Simulation summary

Y2MnInC [P4/mmm, #123] | r²SCAN with spin–orbit coupling | orbital moment of Mn for c-axis magnetisation 0.012 Bohr magnetons | orbital moment of In for c-axis magnetisation 0.006 Bohr magnetons | Mn orbital moment for magnetization along the a axis 0.005 Bohr magnetons | In orbital moment for magnetization along the a axis 0.003 Bohr magnetons
Zn2VN3 [Cmc21, #36], N-on-Zn antisite | r²SCAN with HSE06 band edges | ZPL energy for electron capture by the +3 charge state 1.50 eV | structural relaxation energy after a defect of charge +3 captures an electron 0.29 eV | mean phonon energy of the q → q − 1 electron-capture transition with q = +3 76 meV | luminescence band maximum for radiative capture of an electron by the defect with charge +3 1.21 eV | emission FWHM at 300 K for electron capture in charge state +3 0.37 eV
CaYAuTe3 [Cmcm, #63] | r²SCAN+rVV10 | principal EFG component Vzz at the Au site 7.86 ×10²¹ V/m² | Au quadrupolar asymmetry parameter ηQ 0.60 | magnitude of CQ(Au) 104 MHz | position of the highest-frequency peak in the gold NQR spectrum 55.0 MHz
Bi2Te2Se/HfNI bilayer | r²SCAN+rVV10 (remark: unreliable, as it has next to no gap) | interfacial dipole shift 0.091 eV
MnCoRuAl [F-43m, #216] | r²SCAN with spin–orbit coupling | Al orbital moment for magnetization along [110] -0.001 Bohr magnetons
LaAuGe [P63mc], holes | r²SCAN with spin–orbit coupling (remark: The undoped crystal's own electrons and holes change the coefficient by 10 μV/K or more up to 10²⁰ per cm³ at 300 K, up to 10²⁰ at 600 K and up to 10²¹ at 900 K, and the second set's often at heavier doping and lower temperature too. Those values, of which some even have their sign reversed, hang on the overlap, and on giving electrons and holes the same relaxation time. r2SCAN can close a real gap) | 600 K Seebeck coefficient when doped to 1e+18 carriers per cubic centimeter -8 μV/K | 600 K Seebeck coefficient when doped to 1e+19 carriers per cubic centimeter -8 μV/K | 600 K Seebeck coefficient when doped to 1e+20 carriers per cubic centimeter -5 μV/K
CrRh2Ir [Amm2] | r²SCAN with spin–orbit coupling | MAE density 1.58 MJ/m³ | magneto-crystalline anisotropy energy E_MCA 0.53 meV per magnetic atom
6H-perovskite NaBa3Ir2O9 | r²SCAN shifted to the HSE06 gap | 589 nm refractive index 2.21
HfSnO4 [Cmmm, #65], Mn at the Hf position | r²SCAN with HSE06 band edges (remark: further charges may be stable) | (0/-1) acceptor level above the valence band 2.76 eV | (0/-1) acceptor level below the conduction band 1.36 eV | (-1/-2) double acceptor level above the valence band 3.43 eV | (-1/-2) double acceptor level below the conduction band 0.69 eV
Fe3ZnC [R-3m] | r²SCAN with spin–orbit coupling | MAE density 1.51 MJ/m³ | magneto-crystalline anisotropy energy E_MCA 0.18 meV per magnetic atom
Ba6RhO2 [P-1, #2] | r²SCAN+rVV10 | total DOS at the Fermi energy 0.38 per eV per atom | γ_band 8.01 mJ/(mol K²)
MnP2S8 [P-1] | HSE06 | calculated bandgap 1.11 eV
C22H20Br2N4O6S2 [P-1] | r²SCAN+rVV10 shifted to the HSE06 gap | ideal solar conversion efficiency of a 0.5 micron thick PV cell without phonon-assisted absorption 1.1 %
IrSb2 [P21/c], Te on Sb's site, site 4e at 0.16 0.64 0.32 | HSE06 (remark: further charges may be stable) | (+1/-1) transition level above the valence band 0.47 eV | (+1/-1) transition level below the conduction band 0.29 eV
V2MnGa2 [C2/m, #12] | r²SCAN with spin–orbit coupling | orbital moment μL of V for spins parallel to [1 0 0.56] -0.023 Bohr magnetons | orbital moment μL of Mn for spins parallel to [1 0 0.56] 0.012 Bohr magnetons | orbital moment μL of V for spins parallel to [0.28 0 1] -0.018 Bohr magnetons | orbital moment μL of Mn for spins parallel to [0.28 0 1] 0.010 Bohr magnetons
NiPd7 [Fm-3m, #225] | r2SCAN | volume 14.6 Å3/atom
K3Gd(PO4)2 [P21/m, #11] | r²SCAN with spin–orbit coupling | orbital moment μL of Gd for spins parallel to [−0.42 0 1] 0.016 Bohr magnetons | Gd orbital moment for magnetization along the b axis 0.015 Bohr magnetons
TlIrCl6 [R-3m, #166] | r²SCAN+rVV10 | principal EFG component Vzz at the Ir site 15.7 ×10²¹ V/m² | Ir quadrupolar asymmetry parameter ηQ 0.00 | magnitude of CQ(Ir) 310 MHz | position of the highest-frequency peak in the iridium NQR spectrum 155 MHz
La6N4Te [Cmcm, #63] | r2SCAN | E_hull 42 meV/atom | crystal binding energy relative to isolated atoms 5.53 eV atom⁻¹ | total DOS at the Fermi energy 0.25 per eV per atom | γ_band 6.4 mJ/(mol K²) | volumetric mass density 6.87 g/cm3 | formation energy with SOC -1.435 eV atom⁻¹
MgRhAu2 [I4/mmm, #139], Au-197 Mossbauer data | r2SCAN | Mössbauer quadrupole splitting of gold 0.21 mm/s | principal EFG component Vzz at the Au site 2.01 ×10²¹ V/m² | Au quadrupolar asymmetry parameter ηQ 0.00
kyanite-type Al2GeO5, Sb at the Ge position, site 2i at 0.21 0.7 0.07, in the growth that favours it most | r²SCAN with HSE06 band edges | defect formation energy at mid-gap 1.68 eV
Rb2NpS2Cl2 [I4/mmm, #139] | r²SCAN+rVV10 | calculated bandgap 1.26 eV
Fe4Al3 [I4/mmm, #139] | r²SCAN with spin–orbit coupling | MAE density -0.71 MJ/m³ | magneto-crystalline anisotropy energy E_MCA -0.099 meV per magnetic atom
tetradymite-type Sb2Te2Se, n-type conduction | HSE06 with spin–orbit coupling | peak τ-scaled power factor σS²/τ at 600 K under the constraint abs(S) ≥ 100 μV K⁻¹ 12 ×10¹⁰ W/(m K² s)